Calculations on AsTe3 (#65) with r2SCAN+rVV10 yield an optical reflectivity R at 450 nm of 94 %, an optical reflectivity R at 550 nm of 95 %, an optical reflectivity R at 633 nm of 95 % and an optical reflectivity R at 650 nm of 95 %. Calculations on D03 LaMg3 with r2SCAN meta-GGA yield an optical reflectivity R at 450 nm of 68 %, an optical reflectivity R at 550 nm of 68 %, an optical reflectivity R at 633 nm of 60 % and an optical reflectivity R at 650 nm of 59 %. With r2SCAN meta-GGA, we obtain for TaV2Ga2 (C2/m) an optical reflectivity R at 450 nm of 52 %, an optical reflectivity R at 550 nm of 52 %, an optical reflectivity R at 633 nm of 55 % and an optical reflectivity R at 650 nm of 55 %. With r2SCAN+rVV10, we obtain for SrCoZnP (P4/nmm) an optical reflectivity R at 450 nm of 49 %, an optical reflectivity R at 550 nm of 52 %, an optical reflectivity R at 633 nm of 59 % and an optical reflectivity R at 650 nm of 59 %.